DFT results

| compound | system | functional | remark | result |
|---|---|---|---|---|
| an O vacancy in amorphous InGaZnO4 of low density (5.53 g/cm³) | 168-atom sample no. 3, Fermi level at the conduction band minimum, against ½O2 | HISS | a learned potential made the glass; not checked against measurements | E<sub>f</sub> at the most stable site (q = +2) 3.31 eV |
| hydrogen interstitial in a-SnO<sub>2</sub> | number of atoms: 156, sample index: 3, Fermi level: CBM, reference: ½H<sub>2</sub> | DFT-r2SCAN | a learned potential made the glass; not checked against measurements | E<sub>f</sub> at the most stable site (q = +1) -1.91 eV; energy of formation at the most favourable site (charge -1, only the hydride included at -1) 0.86 eV |